* monoclinic HfO2(010) between TiN(001) electrodes with 7.5 more O per nm², O atom (bonded to 2 Ti at 1.93 to 2.14 Å and 2 Hf at 2.13 to 2.46 Å; 4.6 Å from the defect's centre; 1.9 Å into the monoclinic HfO2(010) from the electrode's outer plane) at an O vacancy (2.1 Å into the monoclinic HfO2(010) from the electrode's outer plane) in a stack: r2SCAN ΔSCF (remark: atoms' shifts narrowly missed their lab check; one small model of the interface; includes a wider rearrangement of the stack) O 1s chemical shift relative to the same atom in the absence of the defect 0.21 eV
* amorphous mixed oxide of indium, gallium and zinc in the atomic proportions 5:1:3, O atom (neighbours Ga at 1.95 Å (which has 4 O), In at 2.10 Å (6 O), In at 2.12 Å (6 O); 3.27 Å from the defect) at an O vacancy (charge 0; the missing O was bonded to 1 Ga and 2 Zn; nearest metals Ga at 1.6 Å, Zn at 1.7 Å, Zn at 1.7 Å, Zn at 3.0 Å and Zn at 3.2 Å): r2SCAN ΔSCF (remark: not checked against measurements; a learned potential made the glass) O 1s XPS binding energy shift vs. the mean over O atoms in the defect-free film -0.14 eV